Computed values

When a Cd$_{In}$ center in cubic indium(III) oxide (charge +1, spin 1, on the In site with 6 O at a mean 2.19 Å, about C2 symmetry, nucleus: In with 6 O at 2.12 to 2.29 Å, 2.29 Å from the atom with the most spin, mean of 2 alike) is calculated with r2SCAN on HSE06 geometries (remark: a lower, rearranged state exists), the quadrupole coupling eQVzz/h of ¹¹⁵In is 172 MHz and the net spin on the atom (in its Voronoi cell) is -0.005 electrons.
We ran r2SCAN+rVV10 on the band of the Ru-O stretch of O bonded to three Ru and Ti (the higher in wavenumber of 2 such; one mode per cell) at the reacting site after the step Ti(NMe2)4 → Ti(NMe2)3* + NMe2* on Ru(0001) with 0.25 ML of O in hcp hollows, (2×2) (in-plane cell area of 1.0 nm²) (remark: not checked against measurements; the product may have lower forms) and found that its infrared intensity (per cell, field normal to the surface) is 0.1 km/mol.
When a polar Pca2_1 Hf$_{0.5}$Zr$_{0.5}$O$_2$(001) slab between two RuAl(110) electrodes held at the same potential (8 cation planes thick, ordered alloy, CsCl-type RuAl strained to fit the film, abrupt single-domain model, polarization counted from cubic fluorite, with 1/2 H added for each outermost cation at its top interface, at the top electrode) is calculated with r2SCAN+rVV10 (remark: this method missed its lab check; includes any change in the interface's bonding), the change in the electron barrier on polarization switching (pointing away from the electrode minus toward it) is -0.42 eV and the effective screening length is -0.033 Å.
When the band of the wag of NH2 bonded to Hf and Si (mixed with the skeletal bend at Si bonded to four N; the lower in wavenumber of 2 such; one mode per cell) at the reacting site before the step N-H* + N-Hf(NH2)3* → (N)2Hf(NH2)2* + NH3 (earlier: HfCl4 binds at N-H and loses Cl as HCl, then NH3 replaces the grafted group's Cl with NH2, releasing HCl (three times)) on β-Si3N4(0001) with 6.0 NH2 and 6.0 NH per nm² (1.5 nm² cell) is calculated with PBEsol (remark: such values missed their lab check in r2SCAN+rVV10; less sure, as it couples to atoms that were held), the harmonic wavenumber is 757 cm-1.
We ran harmonic transition-state theory on rev-vdW-DF2 on the decomposition of chemisorbed or physisorbed SiCl2CH2CHCH2 to surface-bound SiClCH2CHCH2 and Cl on Co/Si-terminated CoSi2(110) (remark: this method missed its lab check on barriers; the surface itself rearranges) and found that its log10 of the backward rate constant in s⁻¹ (300 °C, per site at unit coverages) is 12.6.
We ran PBEsol on the band of the O-H stretch of hydrogen-bonded OH bonded to Hf and Si (one mode per cell) at the reacting site after the step O-H* + HfCl4 → O-HfCl3* + HCl on 4H-SiC(0001) passivated with one OH group per surface silicon (in-plane cell area of 1.0 nm²) (remark: not checked against measurements; an idealized termination; the product may have lower forms; rough, from few k-points) and found that its infrared intensity (per cell, summed over both in-plane directions) is 1300 km/mol.
We ran PBEsol on rescaled r2SCAN geometries on a freestanding 2 nm (0001) film of trigonal Cu$_2$Al$_3$ intermetallic [P$\bar{3}$m1, trigonal] ([1$\bar{1}$00] transport at 300 K, 20 atomic layers, two Al-terminated surfaces with an as-cut outer Al–Cu interlayer distance of 0.95 Å) (remark: not checked against measurements; run without spin, though it may be magnetic) and found that its ballistic conductance per width is 15.8 G₀/nm, its ballistic conductance per cross-sectional area is 0.612 ×10¹⁵ S/m², its ratio to the bulk's ballistic conductance per area is 1.04 and its ratio to the bulk's conductivity (at the same constant relaxation time) is 0.888.
We ran RPBE on r2SCAN geometries on a Mo$_{Al}$ center in cubic ScAl intermetallic [Pm$\bar{3}$m, cubic] (chemical potentials bounded by the elemental phases or spontaneous vacancy formation, competing compounds not considered) (remark: not checked against measurements) and found that its solution energy (Sc-rich, Mo from bulk Mo) is -0.78 eV and its solution energy (Al-rich, Mo from bulk Mo) is 0.08 eV.
When the band of the Si-H stretch of SiH bonded to Ge and two Si (mixed with the Si-H stretch of SiH bonded to two Ge and Si; Si-H stretch of SiH bonded to three Ge; one mode per cell) on Si$_{0.5}$Ge$_{0.5}$(100)-(2×1):H (one H bonded to each dimer atom) (in-plane cell area of 1.2 nm²) is calculated with r2SCAN+rVV10 (remark: one random arrangement of the alloy), the harmonic wavenumber is 2157 cm-1, the anharmonic wavenumber (Morse estimate) is 2076 cm-1 and the harmonic wavenumber with D in place of H is 1552 cm-1.
When the third transition state in the aqueous cleavage of the Si-N bond of Si(OH)F2-NHSiH3 (a cluster model of silicon nitride) by HO2⁻ (keeping its O-O bond) (3 further explicit waters, etchant at 1 mol/L, associative path; at this point: H transfer) is calculated with B3LYP-D4/C-PCM, the Si-N distance (bond to the leaving group) is 2.036 Å and the magnitude of the imaginary frequency is 644 cm-1.
When the gas-phase abstraction pathway from IrCl(CO)$_3$ + SiH$_3$ to Ir(CO)$_3$ + SiH$_3$Cl is calculated with r2SCAN-D4//ωB97X-D3(BJ) (remark: the same calculation in ωB97M-V missed its lab check on activation energies; the saddle lies below the separated products; strong spin-orbit coupling is left out), the activation enthalpy at 298 K (from separated reactants, doublet path) is -68.5 kJ/mol.
When Si cluster model Si(OH)$_3$-SiF$_3$ undergoing Si-Si oxidation by aqueous peroxyacetic acid (stepwise oxidative pathway, 1 M etchant, 3 added explicit waters) is calculated with PBE0-D3(BJ)/SMD//B3LYP-D4 (remark: this method missed its lab check), the Gibbs energy barrier at 25 °C (largest rise from the reactants or any minimum reached first) is 20.9 kJ/mol and the log10 of the Eyring rate per bond in s⁻¹ (25 °C, 1 mol/L of etchant) is 9.1.
When [AsO$_3$(C$_2$H$_3$O$_2$)]2− in water (tetrahedral, singlet, ligand bound by 1 carboxyl O; ligand, in any protonation state: acetate) is calculated with ωB97M-V/SMD//B3LYP-D4 with no outer waters, the HOMO energy is -9.567 eV, the LUMO energy (may be a diffuse state) is 0.943 eV, the continuum solvation energy is -895.4 kJ/mol and the dipole moment (about the center of mass) is 6.51 D.
We ran HISS on an N dangling bond (backed by two Si) near the interface of Si3N4 on GaN(1-100) (within non-crystalline Si$_3$N$_4$, 3.4 Å from interface no. 2) (remark: one site in one model; the same calculation in HSE06 missed its lab check) and found that its effective correlation energy U (charge 0) is 0.34 eV.
We ran PBE0-D3(BJ)//ωB97X-D3(BJ) on the gas-phase abstraction pathway from Ga(CH$_3$)$_3$ + CF$_3$ to Ga(CH$_2$)(CH$_3$)$_2$ + CHF$_3$ (remark: the same calculation in ωB97M-V missed its lab check on activation energies) and found that its activation enthalpy at 298 K (from separated reactants, doublet path) is 20.8 kJ/mol.
When hexagonal 2H-MoSe$_2$ (P63/mmc) with Se sites 1% occupied by Sb (3.2×10²⁰ dopants/cm³) (layered bulk, neutral dopants in a periodic supercell, undoped r2SCAN+rVV10 lattice parameters, without SOC) is calculated with r2SCAN on r2SCAN+rVV10 geometries (remark: the same calculation in HSE06 missed its lab check), the optical effective mass along c (undoped host with as many holes in rigid bands) is 1.24 m_e and the optical effective mass perpendicular to c (undoped host with as many holes in rigid bands) is 0.864 m_e.
When the reaction N2H4 → NHNH2* + H* (dissociative adsorption) on bare monoclinic WO3(001) (1.08 nm² cell) is calculated with transition-state theory on RPBE//r2SCAN+rVV10 (remark: r2SCAN+rVV10 missed its lab check on barriers; charge probably enters the slab's conduction band, so it's sensitive to the k-mesh and method), the log10 of the rate of crossing the barrier in s⁻¹ (from the gas at 1 Torr, per free site, 400 °C) is -1.8, the log10 of the rate constant of crossing the barrier in s⁻¹ (from the adsorbed state, 100 °C) is 1.2, the log10 of the rate constant of crossing the barrier in s⁻¹ (from the adsorbed state, 200 °C) is 3.7, the log10 of the rate constant of crossing the barrier in s⁻¹ (from the adsorbed state, 300 °C) is 5.3 and the log10 of the rate constant of crossing the barrier in s⁻¹ (from the adsorbed state, 400 °C) is 6.4.
We ran rev-vdW-DF2 on the TS geometry for migration of atomic nitrogen into the ScSi(010) surface terminated by Sc (axes c < a < b, the most weakly bound atom of an adsorbed layer of 10.3 N atoms/nm² (6 per cell), with the others left on the surface, between its most stable site on the surface and that up to 2.15 Å deep) and found that its height of N above the clean surface's top atoms is -1.78 Å, its distance from N to the nearest Si is 1.81 Å, its distance from N to the nearest Sc is 2.15 Å, its distance from N to the nearest other N of the layer is 3.16 Å and its Bader charge of N is -2.07 e.
When the band of the Hf-Cl stretch of Cl bonded to Hf (mixed with the antisymmetric Hf-O stretch of OH bonded to two Hf; one mode per cell) at the reacting site after the step O-H* + HfCl4 → O-HfCl3* + HCl on amorphous HfO$_2$ with 6.7 OH/nm² (in-plane cell area of 1.2 nm²) is calculated with r2SCAN+rVV10 (remark: one small patch, and a learned potential made the glass; the product may have lower forms; less sure, as it couples to atoms that were held), the share of the named motion in the band is 63 %.
We ran rev-vdW-DF2 on the reaction AlH(iPr-amd)* → Al(iPr-amd)* + H* on Al/Cu-terminated θ-CuAl2(101) (iPr-amd: N,N'-diisopropylacetamidinate) (remark: this method puts whole depositions too far uphill) and found that its reaction energy (each species adsorbed separately) is -0.02 eV.
We ran HSE06 on C_O point defect close to the interface of amorphous SiO$_2$ on amorphous InGaZnO$_4$ (within non-crystalline InGaZnO$_4$, 1.7 Å from interface no. 1) (remark: one site in one model; one charge is only metastable; the glass itself may hold the carrier; includes a wider rearrangement of the stack; this method missed its lab check) and found that its transition level above valence band of amorphous InGaZnO4 (+2/+1) is 3.18 eV, its transition level above valence band of amorphous InGaZnO4 (+2/-1) is 3.06 eV and its transition level above valence band of amorphous InGaZnO4 (+1/0) is 3.22 eV.
When the reaction O-H* + (O)2Ta(NMe2)3* → (O)3Ta(NMe2)2* + HNMe2 (later ligand exchange; following O-H* + Ta(NMe2)5 → O-Ta(NMe2)4* + HNMe2 and then O-H* + O-Ta(NMe2)4* → (O)2Ta(NMe2)3* + HNMe2; the grafted Ta is bonded to two O and one OH of the surface) on hydroxylated α-Al2O3(0001), with 15.3 bridging OH per nm² (1.37 nm² cell) is calculated with HSE06-D3(BJ)//r2SCAN+rVV10, the computed gap of the thin slab with its surface states (before the step) is 4.18 eV, the highest occupied level of the slab (before the step, relative to vacuum) is -5.14 eV, the lowest unoccupied level of the slab (before the step, relative to vacuum) is -0.96 eV, the computed gap of the thin slab with its surface states (at the transition state) is 4.41 eV, the computed gap of the thin slab with its surface states (after the step, with any gaseous product gone) is 4.15 eV and the highest occupied level of the slab (after the step, with any gaseous product gone, relative to vacuum) is -5.17 eV.
When the etch step F2(g) → F (on the site's neighbour Si) + F (on the site's neighbour Si), with the surface's Si-Si and Si-Si parted (the first reaction of F2 near the C-Si back bond of (*Si)2(*SiH)CH; C in place of the reacting Si atom) on Si(100)-(2×1), with one H on each dimer atom (1.18 nm² cell) is calculated with HSE06-D3(BJ)//r2SCAN+rVV10 (remark: not checked against measurements), the reaction energy (from the separated reactants to the product) is -5.38 eV.
We ran r2SCAN on the (Cd$_{Ga}$–Vac$_{P}$) defect complex in gallium(III) phosphide (GaP) (most stable configuration of each charge state) (remark: the spin is unsure; not checked against measurements) and found that its transition level above valence band (-1/-2) is 1.41 eV, its pressure coefficient of the transition level's height above the valence band (-1/-2) is -8 meV/GPa and its pressure coefficient of the transition level's depth below the conduction band (-1/-2) is -11 meV/GPa.